Computed values

At the HSE06+D3(BJ) level, Bi4Sb4S6TeSe5 (Pm, no. 6) (remark: doubtful: it includes the strain energy of another functional's geometry) shows an energy of mixing from Bi2Sb2S3Te3 and Bi2Sb2S3Se3 in the R3m structure of 6.643 meV/atom. At the r2SCAN+rVV10 level, Bi2Sb2S3TeSe2 (Pm) (remark: doubtful: it includes the strain energy of another functional's geometry) shows an energy of mixing from Bi2Sb2S3Te3 and Bi2Sb2S3Se3 in the R3m structure of 3.634 meV/atom.